Computed values

Q: What does r2SCAN+rVV10 on rev-vdW-DF2 geometries give for an ordered monolayer of the carboxylic acid C12H24O3 (R-COOH → RCOO* + ½ H2, R = 11-hydroxyundecyl) on bare Pt(111) (3.75 molecules per nm², 1 per cell) (remark: not checked against measurements)?
A: The grafting energy per molecule from the vapour onto the ungrafted surface (favourable when negative) is -1.30 eV and the work function of the unfunctionalized surface is 5.84 eV.

Q: What does rev-vdW-DF2 give for an ordered monolayer of the thiol C4H10S (R-SH → RS* + ½ H2, R = butyl) on bare Al(111) (3.63 molecules per nm², 1 per cell) (remark: not checked against measurements; a thicker slab binds a little more weakly)?
A: The grafting energy per molecule from the vapour onto the ungrafted surface (favourable when negative) is -1.51 eV and the area-normalised energy of reaction between the uncoated substrate and the vapour (negative when exothermic) is -5.5 eV/nm².

Task: estimate the rev-vdW-DF2 result for an ordered monolayer of the carboxylic acid C7H6O2 (R-COOH → RCOO* + ½ H2, R = phenyl) on clean NiAl(110) surface (areal density 4.33 nm⁻², 2-molecule supercell) (remark: not checked against measurements).
Answer: grafting energy per molecule from the vapour onto the ungrafted surface (favourable when negative) -1.89 eV, area-normalised energy of reaction between the uncoated substrate and the vapour (negative when exothermic) -8.2 eV/nm² and work function of the unfunctionalized surface 4.92 eV

Q: What does rev-vdW-DF2 give for an ordered monolayer of the carboxylic acid C12H24O2 (R-COOH → RCOO* + H*, R = undecyl, H* on a surface anion) on bare AlN(10-10) (2.59 molecules per nm², 2 per cell) (remark: not checked against measurements)?
A: The grafting energy per molecule from the vapour onto the ungrafted surface (favourable when negative) is -5.28 eV and the area-normalised energy of reaction between the uncoated substrate and the vapour (negative when exothermic) is -13.7 eV/nm².

Q: What does r2SCAN+rVV10 on rev-vdW-DF2 geometries give for an ordered monolayer of the alkyne C20H38 (R-C≡CH → RCC* + ½ H2, R = octadecyl) on bare RuAl(110) (3.99 molecules per nm², 1 per cell) (remark: not checked against measurements; r2SCAN+rVV10's magnetism here may be an artefact)?
A: The grafting energy per molecule from the vapour onto the ungrafted surface (favourable when negative) is -3.91 eV and the work function of the unfunctionalized surface is 4.81 eV.

Q: What does rev-vdW-DF2 give for an ordered monolayer of the thiol C11H24OS (R-SH → RS* + H*, R = 11-hydroxyundecyl, H* on a surface anion) on pristine (110) surface of rutile TiO₂ (areal density 2.61 nm⁻², 1-molecule supercell) (remark: not checked against measurements; sensitive to the slab's thickness)?
A: The grafting energy per molecule from the vapour onto the ungrafted surface (favourable when negative) is -1.75 eV and the area-normalised energy of reaction between the uncoated substrate and the vapour (negative when exothermic) is -4.6 eV/nm².

Q: What does rev-vdW-DF2 give for an ordered monolayer of the thiol C11H25NS (R-SH → RS* + H*, R = 11-aminoundecyl, H* on a surface anion) on pristine (110) surface of rutile SnO₂ (areal density 3.11 nm⁻², 2-molecule supercell) (remark: not checked against measurements; sensitive to the slab's thickness)?
A: The grafting energy per molecule from the vapour onto the ungrafted surface (favourable when negative) is -2.73 eV and the area-normalised energy of reaction between the uncoated substrate and the vapour (negative when exothermic) is -8.5 eV/nm².

Q: What does BEEF-vdW on rev-vdW-DF2 geometries give for an ordered monolayer of the carboxylic acid C3H6O2 (R-COOH → RCOO* + ½ H2, R = ethyl) on bare Ir(111) (4.49 molecules per nm², 2 per cell) (remark: not checked against measurements; a thicker slab probably binds a little more strongly)?
A: The grafting energy per molecule from the vapour onto the ungrafted surface (favourable when negative) is -0.59 eV.

Q: What does BEEF-vdW on rev-vdW-DF2 geometries give for an ordered monolayer of the phosphonic acid C12H24F3O3P (R-PO(OH)2 → RPO3H* + H*, R = 12,12,12-trifluorododecyl, H* on a surface anion) on bare w-ZnO(10-10) (areal density 3.98 nm⁻², 2-molecule supercell) (remark: not checked against measurements; protons moved, so the layer isn't quite the equation's product)?
A: The grafting energy per molecule from the vapour onto the ungrafted surface (favourable when negative) is -3.31 eV.

Q: What does rev-vdW-DF2 give for an ordered monolayer of the alcohol C18H38O (R-OH → RO* + ½ H2, R = octadecyl) on clean TiN(100) surface (areal density 3.74 nm⁻², 1-molecule supercell) (remark: not checked against measurements)?
A: The grafting energy per molecule from the vapour onto the ungrafted surface (favourable when negative) is -2.74 eV, the area-normalised energy of reaction between the uncoated substrate and the vapour (negative when exothermic) is -10.3 eV/nm² and the work function of the unfunctionalized surface is 3.20 eV.

Q: What does BEEF-vdW on rev-vdW-DF2 geometries give for an ordered monolayer of the phosphonic acid C2H7O3P (R-PO(OH)2 → RPO3H* + ½ H2, R = ethyl) on bare (111)-oriented silver surface (areal density 3.47 nm⁻², 1-molecule supercell) (remark: not checked against measurements)?
A: The grafting energy per molecule from the vapour onto the ungrafted surface (favourable when negative) is -0.81 eV and the work function of the unfunctionalized surface is 4.68 eV.

Q: What does optB88-vdW on rev-vdW-DF2 geometries give for an ordered monolayer of the phosphonic acid C12H11O3P (R-PO(OH)2 → RPO3H* + H*, R = biphenyl-4-yl, H* on a surface anion) on clean GaN(10-10) surface (areal density 3.04 nm⁻², 1-molecule supercell) (remark: not checked against measurements; protons moved, so the layer isn't quite the equation's product)?
A: The grafting energy per molecule from the vapour onto the ungrafted surface (favourable when negative) is -6.11 eV.

Q: What does rev-vdW-DF2 give for an ordered monolayer of the alcohol C10H5F17O (R-OH → RO* + H*, R = 1H,1H,2H,2H-perfluorodecyl, H* on a surface anion) on bare tetragonal SrTiO3(001), SrO-ended (areal density 1.65 nm⁻², 1-molecule supercell) (remark: not checked against measurements)?
A: The grafting energy per molecule from the vapour onto the ungrafted surface (favourable when negative) is -2.25 eV and the area-normalised energy of reaction between the uncoated substrate and the vapour (negative when exothermic) is -3.7 eV/nm².

Q: What does r2SCAN+rVV10 on rev-vdW-DF2 geometries give for an ordered monolayer of the aminosilane C14H16F17NSi (O-H* + R-SiMe2(NMe2) → O-SiMe2R* + HNMe2, R = 1H,1H,2H,2H-perfluorodecyl) on 4H-SiC(0001) slab whose top Si atoms each carry one OH (areal density 2.04 nm⁻², 1-molecule supercell) (remark: not checked against measurements; on the hexagonally stacked one of this polytype's two terraces; the reference surface relaxed to a lower form)?
A: The grafting energy per molecule from the vapour onto the ungrafted surface (favourable when negative) is -1.13 eV.

Task: estimate the BEEF-vdW on rev-vdW-DF2 geometries result for an ordered monolayer of the thiol C6H5F9S (R-SH → RS* + ½ H2, R = 1H,1H,2H,2H-perfluorohexyl) on bare (111)-oriented gold surface (areal density 3.43 nm⁻², 1-molecule supercell) (remark: not checked against measurements; without the metal adatoms that real thiolates bind; without the herringbone reconstruction).
Answer: grafting energy per molecule from the vapour onto the ungrafted surface (favourable when negative) -0.62 eV

Task: estimate the optB88-vdW on rev-vdW-DF2 geometries result for an ordered monolayer of the sulfonic acid C18H38O3S (R-SO3H → RSO3* + H*, R = octadecyl, H* on a surface anion) on bare (001)-oriented monoclinic ZrO₂ surface (areal density 2.48 nm⁻², 2-molecule supercell) (remark: not checked against measurements; the surface may rebuild to a lower form; includes a rearrangement of the surface).
Answer: grafting energy per molecule from the vapour onto the ungrafted surface (favourable when negative) -4.81 eV